Calculated properties

hydroxylated monoclinic HfO2(001), with 7.6 bridging OH per nm², after replacing 3.8 OH per nm² by Br, reaction OH(surface) + 1/2 Br2(g) → Br(surface) + 1/2 O2(g) + 1/2 H2(g), 1.05 nm² cell by RPBE//r2SCAN+rVV10 (remark: not checked against measurements) -> mean reaction energy (from zero up to this coverage) 1.86 eV
Br-covered Al(111) at a coverage of 14.5 Br atoms/nm², starting from the clean surface, reaction HBr(g) → Br(surface) + 1/2 H2(g), 0.83 nm² cell by r2SCAN+rVV10 (remark: this method missed its lab check; a rebuilt layer, which a real surface needn't reach) -> mean reaction energy (from zero up to this coverage) -1.30 eV
Ru(0001), with a quarter layer of O in hcp hollows (2×2), after adsorbing 11.9 Cl per nm², reaction HCl(g) → Cl(surface) + 1/2 H2(g), 1.01 nm² cell by RPBE//r2SCAN+rVV10 (remark: r2SCAN+rVV10 missed its lab check; a rebuilt layer, which a real surface needn't reach) -> mean reaction energy (from zero up to this coverage) 0.14 eV
cubic-phase TaN (100) surface, bare before adsorption, with 2.6 × 10¹⁴ Cl atoms/cm² adsorbed, reaction HCl(g) → Cl(surface) + 1/2 H2(g), 0.77 nm² cell by RPBE//r2SCAN+rVV10 (remark: not checked against measurements; the starting surface has a lower form) -> mean reaction energy (from zero up to this coverage) -1.54 eV